Q: What does r2SCAN meta-GGA give for Ti-site Zn at the (113) twin boundary in the C54 phase of TiSi2 (substituting for Ti 0.5 Å from the boundary plane, one solute atom per 0.72 nm², with a the shortest axis and c the longest) (remark: not checked against measurements)?
A: The segregation energy from a substitutional site in bulk TiSi2 (negative if bound) is -0.71 eV.

Q: What does r2SCAN meta-GGA give for Ru substituting for Ti at the coincidence interface of C54 TiSi2(001) with Ru(0001) (one solute atom per 0.79 nm², matched at 1:3 surface cells, rotated by 29.9°, Ru strained by 2% and 1.4%, with a the shortest axis and c the longest) (remark: not checked against measurements; an idealized interface, with no sites tried inside the Ru)?
A: The segregation energy from a substitutional site in bulk TiSi2 (negative if bound) (most stable site) is -0.38 eV.

Task: estimate the r2SCAN meta-GGA result for W_Si at the coherent C54-TiSi2(001)/O-terminated SiO2(0001) (α-quartz) interface (substituting for Si 3.5 Å from the interface plane, one solute atom per 0.59 nm², matched at 1:1 surface cells, rotated by 0.1°, SiO2 strained by -2.9% and -3.4%, with a the shortest axis and c the longest) (remark: not checked against measurements; an idealized interface, with no sites tried inside the SiO2; may not be fully relaxed).
Answer: segregation energy from a substitutional site in bulk TiSi2 (negative if bound) -0.44 eV